DFT results

Mo4Nb2Ta in R3m by HSE06 hybrid DFT → ΔE_f 0.3 eV atom⁻¹
Hf2Ir3Ni4 in C2/m by DFT (PBEsol) → volume per atom 14 A^3/atom
CsF6In2K in R3, +1.6% equibiaxial strain in (10-10) by DFT (PBEsol) (remark: doubtful) → conduction-band effective mass 0.66 m₀
Ga4Pd3PtSr2 in P-4m2 by DFT (PBEsol) → average DOS within approximately ±0.2 eV of the Fermi level 0.593 states/eV per atom